{"formula": "orthorhombic BaCd2O3", "sg": "Pmmn", "xc": "DFT-r2SCAN", "volume [Å³/atom]": 16.1}
{"formula": "cubic KBaLaWO6", "sg": "F-43m", "xc": "DFT-r2SCAN", "formation energy [eV/atom]": -2.90}
{"formula": "orthorhombic Er2Co3Al9", "sg": "Cmcm", "xc": "DFT-r2SCAN", "bulk modulus [GPa]": 123}
{"formula": "tetragonal Tl2CuMnCl6", "sg": "P4/mnc", "xc": "r2SCAN+U", "largest atomic moment [μB]": 4.33, "magnetisation [T]": 0.19, "lead of parallel spins over the best other order [meV per magnetic atom]": 2}
{"formula": "cubic CaYReH6", "sg": "F-43m", "xc": "DFT-r2SCAN", "net magnetic moment [μB/atom]": 0.00}
{"formula": "orthorhombic NaTaO3", "sg": "Cmcm", "xc": "r2SCAN+rVV10", "net magnetic moment [μB/atom]": 0.00}
{"formula": "TlYSe2", "sg": "R-3m", "xc": "DFT-HSE06", "volume [Å³/atom]": 29.4}
{"formula": "Gd2OBr2", "sg": "P-3m1", "xc": "r2SCAN+rVV10", "formation energy [eV/atom]": -2.35}